First-principles data

BaZn2P2 in P-3m1 | r2SCAN shifted to the HSE06 gap | n_∞ 3.12 | optical permittivity ε_opt 9.76 | refractive index at 589 nm 3.92 | birefringence in the long-wavelength limit 0.062 | Δn at 589 nm 0.487 | direct optical absorption onset E_onset at 1 μm⁻¹ 1.98 eV
BaMg(CO3)2 in R-3m | r²SCAN | average QTAIM atomic volume of Ba 23.9 Å3 | average QTAIM atomic volume of Mg 4.6 Å3 | average QTAIM atomic volume of C 3.3 Å3 | average QTAIM atomic volume of O 14.4 Å3
C8H18Cu2I2N2 in P21/c | r2SCAN+rVV10 | abs(C_Q) for Cu 55.1 MHz | highest nuclear quadrupole resonance frequency of copper 29.6 MHz | I-site V_zz 34.9 ×10²¹ V/m² | asymmetry parameter of the electric field gradient at I 0.24 | abs(C_Q) for I 581 MHz | highest nuclear quadrupole resonance frequency of iodine 172 MHz
Cu3SiS4 in Pmn21 | r²SCAN | unscreened free-electron (Drude) plasma energy 2.18 eV | minimum Drude plasma frequency over polarization directions 1.87 eV | energy of the lowest plasmon mode 1.20 eV | transparency bandwidth above the plasmon resonance 2.16 eV | solar absorptance at zero transmittance 73 % | daylight transmittance of a 10 nm film 86 %
Fe3Ir4 in I4/mmm | r²SCAN | B_0 255 GPa
MgAuZn in I4mm | r²SCAN | real part ε_1 of the complex permittivity for 633 nm light -11 | optical dielectric constant (imaginary part, 633 nm) 17
BaRuSnP in P4/nmm | r2SCAN+rVV10 | E_f -0.83 eV per atom
Na4Ce3PaTe8 in R-3m | r2SCAN+rVV10 | net spin moment 0.31 μB/atom
CaLaPd4Ga2 in P-6m2 | r²SCAN | average Bader charge of Ca 1.40 e | average Bader charge of La 1.56 e | average Bader charge of Pd -0.85 e | average Bader charge of Ga 0.22 e
Y2TaPd9 in P4/mmm | r²SCAN | average QTAIM atomic volume of Y 13.2 Å3 | average QTAIM atomic volume of Ta 13.1 Å3 | average QTAIM atomic volume of Pd 17.6 Å3
RhCu6 in R-3m | r²SCAN | real part ε_1 of the complex permittivity for 633 nm light -13 | optical dielectric constant (imaginary part, 633 nm) 19
Zr2SnSb3 in P-4m2 | r²SCAN | shear modulus 43.5 GPa | elastic modulus 113 GPa | Poisson coefficient 0.29 | density 7.61 g cm⁻³ | B 91.3 GPa | universal anisotropy factor A_U 1.5
La2NiPdN in P4/mmm | r²SCAN | shear modulus 34.4 GPa | elastic modulus 93.0 GPa | Poisson coefficient 0.35 | density 7.67 g cm⁻³ | B 103 GPa | universal anisotropy factor A_U 0.74
HfZr3Rh4 in P4/mmm | r²SCAN | C_abs/V of a small sphere in water (400–700 nm) 19 μm²/μm³ | C_abs/V of a small sphere in water (700–1350 nm) 6.2 μm²/μm³
C11H21NO7 in P21 | r2SCAN+rVV10 shifted to the HSE06 gap | n_∞ 1.57 | optical permittivity ε_opt 2.46 | refractive index at 589 nm 1.58 | birefringence in the long-wavelength limit 0.067 | Δn at 589 nm 0.072 | Abbe's number 65
Ti3Mn4P4 in Immm | r²SCAN | d_NN(Mn–P) 2.23 Å | d_NN(Ti–P) 2.61 Å